- initially bare Si0.5Ge0.5(100), with buckled dimers (p(2×2)), after adsorbing 1.6 H per nm², removal of one surface atom as SiH(g), 1.23 nm² cell: rev-vdW-DF2//r2SCAN+rVV10 (remark: not checked against measurements; an upper bound; one random arrangement of the alloy) lowest removal energy found among the sites, with any ligands supplied by the surface 5.77 eV
- SiH2Cl2* dissociation into SiHCl2* and H* on Si-terminated Mo3Si(110) with 7.4 preadsorbed Br atoms per nm², simulation cell of 1.35 nm² in the surface plane: harmonic transition-state theory on rev-vdW-DF2 (remark: this method missed its lab check on clean surfaces' barriers; the saddle has no imaginary mode on a rigid slab; the layer rearranges into a higher form than its reference, and a lower one may exist) log10(kf/s⁻¹) at 200 °C 0.6, log10(kf/s⁻¹) at 300 °C 2.4, log10(kf/s⁻¹) at 400 °C 3.8, log10 of the reactive sticking coefficient at 300 °C, neglecting site blocking by the layer -11.2
- amorphous indium gallium zinc oxide with an atomic ratio of In:Ga:Zn = 2:3:1, In atom (bonded to 6 O at 2.12 to 2.32 Å), pristine, quenched model 5: r²SCAN (remark: such values missed their lab check, which had only other elements; a learned potential made the glass) C_Q (e²qQ/h) of ¹¹⁵In 200 MHz, EFG tensor asymmetry 0.65
- tetragonal molybdenum silicide MoSi2 (I4/mmm), solute Ir atoms, rich limits from the elemental reference phases or the onset of spontaneous vacancy formation, neglecting secondary compound phases: r²SCAN (remark: not checked against measurements; may not be converged with the cell's size; this route is in doubt) equilibrium interstitial diffusion activation energy Q in the Mo-rich limit, measured from its lowest-energy site 6.42 eV, equilibrium interstitial diffusion activation energy Q in the Si-rich limit, measured from its lowest-energy site 7.83 eV
- aqueous-phase reaction between HF2⁻ and SiH(OSiH3)2–OSiH3 (hydrogen silsesquioxane cluster model) that breaks the Si–O bond, extra explicit waters: 3, etchant: 1 M, mechanism: associative: ωB97M-V/SMD//B3LYP-D4 (remark: this method missed its lab check) electronic energy of the pre-reaction complex with respect to the separated reactants -26.6 kJ mol⁻¹, ΔEel (separated reactants → INT1 adduct) -38.7 kJ mol⁻¹, ΔE(TS2, 2 H transfers) relative to separated reactants -16.1 kJ mol⁻¹, ΔEel(separated reactants → adduct IM2) -32.5 kJ mol⁻¹, ΔE(IM3, adduct) relative to separated reactants -31.4 kJ mol⁻¹, electronic energy of TS3 (Si-O bond cleavage) relative to the separated reactants -27.3 kJ mol⁻¹
- wet chemical oxidation of the In-As bond in InAs (cluster model In(OH)2(H2O)-AsH2) by aqueous Cl2, multistep oxidation in 1 M etchant with 3 extra explicit solvent waters: ωB97M-V/C-PCM//B3LYP-D4 (remark: this method missed its lab check; includes the metal's uptake of water; the metal may hold too few waters) Gibbs energy of the first intermediate relative to the separated reactants (with the bond whole and a new group other than water on the metal after the oxidant has split, 25 °C) -260.5 kJ/mol, Gibbs energy of the second intermediate relative to the separated reactants (with the bond whole and a new group other than water on the metal after the oxidant has split, 25 °C) -254.0 kJ/mol
- O dangling bond (backed by one Si) with added H near the interface of SiO2 on Si(001) under 1.5% biaxial tension, at a depth of 5.4 Å in amorphous SiO2 from interface 1: HISS (remark: one site in one model; a lower structure may be missing; the same calculation in HSE06 missed its lab check) energy of passivation with H2 molecules as the source or sink of atoms (EF midway between the Si VBM and CBM, negative if exothermic) -2.66 eV
- amorphous Ga-Zn oxide (Ga:Zn = 2:1), Ga atom (bonded to 5 O; to 4 O without the defect; 2.43 Å from the defect) at interstitial H (charge +1; as a hydroxyl; nearest metals Ga at 2.4 Å, Zn at 2.5 Å, Zn at 2.6 Å, Ga at 2.7 Å and Ga at 3.0 Å): HSE06 on r2SCAN geometries (remark: such values missed their lab check; a learned potential made the glass; includes a lasting rearrangement of the glass) C_Q(⁷¹Ga) 26.6 MHz
- TiCl4 adsorbed on Al-terminated Al3Ti(110) precovered with 17.9 Ti per nm², 1.4 nm² cell: rev-vdW-DF2 (remark: this method missed its lab check on clean surfaces; the surface itself rearranges; the program warned about an electronic state; it may split as it lands) Ead (negative = bound) -6.64 eV, ΔE_ads relative to the clean surface (positive = weaker adsorption) -4.30 eV
- monoclinic ordered Ga0.125Al0.875N (Cm), Pd at the Al position (Pd_Al), chemically ordered alloy, 2a site, 4 N neighbors, mean bond length 1.90 Å: HSE06 (remark: less sure for a partly filled d or f shell; the host's gap may be too narrow) (+1/0) level relative to the valence band maximum 1.01 eV, (+1/0) level's depth below the conduction band minimum 4.22 eV, (0/−1) level relative to the valence band maximum 2.40 eV, (0/−1) level's depth below the conduction band minimum 2.83 eV, (−1/−2) level relative to the valence band maximum 3.45 eV, (−1/−2) level's depth below the conduction band minimum 1.78 eV
- the reaction cyclo[C(O)CCH2CH2CHCCH2CH2]* + O* → cyclo[C(O)CCHCH2CHCCH2CH2]* + OH* on Pt(111): optB88-vdW//rev-vdW-DF2 (remark: not checked against measurements) ΔE_rxn (species adsorbed separately) -0.42 eV
- reaction Me-amd* → CH3NC(CH3)NCH2* + H* on Sc/Si-terminated ScSi(010) (axes c < a < b), Me-amd: N,N'-dimethylacetamidinate: rev-vdW-DF2 (remark: not checked against measurements) ΔE_rxn (species adsorbed separately) 0.45 eV
- hydroxylated α-cristobalite SiO2(101) (single silanols, 4.9 OH/nm²), band of the O-H stretch of weakly hydrogen-bonded OH bonded to Si (the lower in wavenumber of 2 such; 3 modes per cell) at the reacting site before the step O-H* + Si(nPr)(OMe)3 → O-Si(nPr)(OMe)2* + MeOH, lateral cell size 1.6 nm²: GGA-PBEsol average bond length for the stretching mode 0.985 Å
- AlN(10-10) surface with each top-layer Al capped by one OH and each top-layer N by one H, band of the bend of OH bonded to Al and Hf (the lower in wavenumber of 2 such; one mode per cell) at the reacting site after the step O-H* + Hf(NMe2)4 → O-Hf(NMe2)3* + HNMe2, lateral cell size 0.9 nm²: GGA-PBEsol (remark: the product may have lower forms; less sure, as it couples to atoms that were held) harmonic normal-mode frequency 624 cm^-1
- interstitial Ni in amorphous SrTiO3, Fermi level in the centre of the gap: r²SCAN (remark: not checked against measurements; a learned potential made the glass) most stable charge state 2 e
- hydroxylated (001) surface of monoclinic ZrO2 with 7.5 bridging OH groups per nm², band of the bend of OH bonded to two Zr (the higher in wavenumber of 2 such; 3 modes per cell) at the reacting site after the step O-H* + SiMe3(NMe2) → O-SiMe3* + HNMe2, lateral cell size 1.1 nm²: GGA-PBEsol (remark: not checked against measurements; the product may have lower forms; rough, from few k-points) IR intensity per cell summed over both in-plane directions 420 km/mol
- NH(ads) on Ir(100): rev-vdW-DF2 (remark: this method missed its lab check) formation energy w.r.t. NH3(g) + H2(g) -0.28 eV
- polar orthorhombic HfO2 (Pca2_1), C at the O position (C_O), 3-fold Hf-coordinated O site, mean distance 2.10 Å, total magnetic moment 0 μB for q = 0 and 1 μB for q = -1, metastable configuration for q = -1: r²SCAN (remark: a lower electronic state was found; one vibration describes it poorly; such values missed their lab check) Huang-Rhys parameter for charge state 0, from the relaxed geometry of charge state -1 23, ħΩ (charge 0, 0/-1 configuration coordinate) 42 meV, ħΩ (charge -1, 0/-1 configuration coordinate) 33 meV, emission linewidth at 0 K for hole capture by the -1 charge state 0.39 eV
- ordered Hf0.5Zr0.5O2 (Pc), Al at the Hf position neighboring F at the O position (Al_Hf–F_O), spin-1/2 center of approximate C1 symmetry in the -1 charge state, on the O site bonded to 2 Hf and 1 Zr (mean bond length 2.11 Å), polar o-phase, Hf and Zr ordered on alternate (001) planes: DD-PBE0 on HSE06 geometries combined contribution of all aluminum atoms to the net spin magnetisation 0.00 electrons, combined contribution of all fluorine atoms to the net spin magnetisation 0.01 electrons, combined contribution of all hafnium atoms to the net spin magnetisation 0.12 electrons, combined contribution of all oxygen atoms to the net spin magnetisation 0.30 electrons, combined contribution of all zirconium atoms to the net spin magnetisation 0.57 electrons
- pristine Mo(110), C atom (bonded to 3 H and C; one of 6 alike) of intact adsorbed SiH2(NHtBu)2, θ = 0.65 nm⁻²: r2SCAN ΔSCF on r2SCAN+rVV10 geometries (remark: not checked against measurements; at best metastable, as a reacted form is lower) core-level C 1s binding-energy shift (relative to C bonded to 3 H and C in gaseous SiH2(NHtBu)2, after adding the adsorbate-free surface's work function) -0.87 eV, initial-state part of the C 1s shift (relative to C bonded to 3 H and C in gaseous SiH2(NHtBu)2, after adding the adsorbate-free surface's work function) 1.46 eV, final-state (screening) part of the C 1s shift (relative to C bonded to 3 H and C in gaseous SiH2(NHtBu)2, after adding the adsorbate-free surface's work function) -2.33 eV
- amorphous In-Ga oxide (In:Ga = 2:1), O atom (bonded to 3 In; 3.87 Å from the defect) at an O vacancy (charge +2; the missing O was bonded to 1 In and 2 Ga; nearest metals Ga at 2.6 Å, In at 2.7 Å, In at 2.9 Å, Ga at 2.9 Å and Ga at 3.5 Å): r²SCAN (remark: such values missed their lab check; a learned potential made the glass; includes a lasting rearrangement of the glass) NQCC C_Q for ¹⁷O 4.33 MHz, EFG tensor asymmetry 0.62
- 4H-SiC(0001), with one H on each top Si atom, band of the rock of CH3 bonded to N (mixed with the antisymmetric deformation of CH3 bonded to N; the highest in wavenumber of 3 such; 3 modes per cell) at the reacting site after the step Si-H* + Hf(NMe2)4 → Si-Hf(NMe2)3* + HNMe2, 1.0 nm² cell: r2SCAN+rVV10 (remark: not checked against measurements; the product may have lower forms) infrared intensity per cell for polarization perpendicular to the surface 5.7 km/mol
- amorphous indium gallium zinc oxide with an atomic ratio of In:Ga:Zn = 4:1:1, Zn atom (bonded to 3 O; to 4 O without the defect; 2.50 Å from the defect) at an O vacancy holding one H (charge +1; as H on metal; the missing O was bonded to 2 In, 1 Ga and 1 Zn; nearest metals Ga at 1.9 Å, In at 2.3 Å, Zn at 2.5 Å, In at 2.7 Å and In at 3.9 Å): r²SCAN (remark: such values missed their lab check; a learned potential made the glass; the sign means little, as η is near 1) ⁶⁷Zn quadrupole coupling constant (C_Q) -46.0 MHz, EFG tensor asymmetry 0.98
- cubic BN, N-on-B antisite defect (N_B), total spin moment of 0 μB in the 0 charge state and 1 μB in the -1 charge state: r²SCAN (remark: a lower electronic state was found; from an extrapolated curve; such values missed their lab check) energy released on relaxing charge state -1 from the equilibrium geometry of charge state 0 to its own 2.15 eV, Huang-Rhys parameter for charge state -1, from the relaxed geometry of charge state 0 27
- abstraction AlH(CH3)2(g) + CF3(g) → AlH(CH2)(CH3)(g) + CHF3(g): CCSD(T)//ωB97X-D3(BJ) (remark: the same calculation in ωB97M-V missed its lab check on activation energies) activation enthalpy ΔH‡ at 298 K for the doublet pathway from isolated reactants 31.1 kJ mol⁻¹
- reaction Cu(hfac)(cod)* + O* → Cu(hfac)* + cyclo[CH(O)CH2CH2CHCHCH2CH2CH]* on Cu(111), cod: 1,5-cyclooctadiene, hfac: hexafluoroacetylacetonate: rev-vdW-DF2 (remark: this method puts whole depositions too far uphill) ΔE_rxn (species adsorbed separately) 0.13 eV
- Ru (P63/mmc), Cu-Cu pair (Cu on Ru's site), 96-site supercell, 4.31 Å apart, on lattice sites 4.27 Å apart, sharing 3 host neighbours: r²SCAN excess relaxation volume of the pair over the two separated defects combined -0.1 Å3, largest displacement among the host lattice atoms 0.05 Å, Cu Bader charge 0.06 e, d_min(Cu-Ru) 2.63 Å, displacement of Cu from the ideal lattice site 0.02 Å
- wurtzite GaN, Be at the Ga position neighboring Si at the Ga position (Be_Ga–Si_Ga), charge 0, atom: Be with 4 N at 1.77 to 2.02 Å, part of the defect: r2SCAN ΔSCF (remark: such values missed their lab check, which had only other elements) ΔEB(Be 1s) relative to Be_Ga (q = -1) 0.61 eV
- amorphous InGaO_x (In/Ga = 1/5), Ga atom (bonded to 4 O at 1.82 to 1.89 Å) (the highest in coupling of 5 such), pristine, quenched model 6: HSE06 on r2SCAN geometries (remark: such values missed their lab check; a learned potential made the glass) C_Q(⁷¹Ga) 11.9 MHz
- clean GaAs(110), reaction Mg (adatom) + Ga (top layer) → Mg (top layer) + Ga (adatom) (incorporation of an adatom), 1.35 nm² cell: r2SCAN+rVV10 Bader charge on the Mg atom in the adatom position 1.39 e, Bader charge of the Mg atom in the top layer 1.56 e
- Ge dangling-bond defect (three Si nearest neighbors) near the interface of SiO2 with (001)-oriented relaxed Si0.75Ge0.25, 0.5 Å into the Si0.75Ge0.25 from interface 2, total charge 0, reaction: Ge• + HF → Ge-F + H: HISS + transition-state theory with a kT/h prefactor (remark: one path at one site in one model; the released atom ends up bonded, not free; not checked against measurements) common logarithm of the forward rate coefficient in s⁻¹, with zero-point correction, at 125 °C -4.0, common logarithm of the forward rate coefficient in s⁻¹, with zero-point correction, at 400 °C 3.2
- hydroxylated α-Al2O3(0001), with 15.3 bridging OH per nm², reaction O-H* + O-Al(NMe2)2* → (O)2Al(NMe2)* + HNMe2 (later ligand exchange; following O-H* + Al(NMe2)3 → O-Al(NMe2)2* + HNMe2; the grafted Al is bonded to one O and one OH of the surface), 1.37 nm² cell: r2SCAN+rVV10 (remark: not checked against measurements) E(separated products) − E(initial state) 0.39 eV, reaction energy to the separated products, at the best site found -0.39 eV, reaction energy to the adsorbed products, before desorption -0.42 eV, volatile by-product desorption energy 0.82 eV